Calculations on the acid–base equilibrium [Sr(NH2OH)(H2O)7]²⁺ ⇌ H⁺ + [Sr(NH2OH)(OH)(H2O)6]⁺ in aqueous medium (ligand, in any protonation state: hydroxylamine) with ωB97M-V/C-PCM//B3LYP-D4 with no outer waters and a literature proton hydration energy (remark: the same calculation in ωB97M-V/SMD missed its lab check) yield a pK_a at 25 °C of 11.6.
With PBE0-D3(BJ)/SMD//B3LYP-D4 with 12 explicit outer waters, we obtain for the reaction [Ce(C6H6O7)(H2O)6]⁺(aq) ⇌ [Ce(C6H5O7)(H2O)6](aq) + H⁺(aq) (ligand, in any protonation state: citrate) (remark: the same calculation in ωB97M-V/SMD missed its lab check; the method's mean absolute error on like measurements is 2.2 log units) a pK_a at 25 °C of 1.2.
Calculations on [Co(C4H4O6)(H2O)4]⁺ = [Co(C4H3O6)(H2O)3] + H2O + H⁺ (aqueous) (ligand, in any protonation state: L-tartrate) with ωB97M-V/SMD//B3LYP-D4 with no outer waters and a literature proton hydration energy (remark: this method missed its lab check; the method's mean absolute error on like measurements is 4.1 log units) yield a pK_a at 25 °C of -4.0 and a Δ_rG° at 25 °C of -22.7 kJ/mol.
Calculations on the reaction [Cr(C2O4)(H2O)4]⁺(aq) ⇌ [Cr(C2O4)(OH)(H2O)3](aq) + H⁺(aq) (ligand, in any protonation state: oxalate) with ωB97M-V/C-PCM//B3LYP-D4 with no outer waters and a literature proton hydration energy (remark: the same calculation in ωB97M-V/SMD missed its lab check) yield a pK_a at 25 °C of -4.1.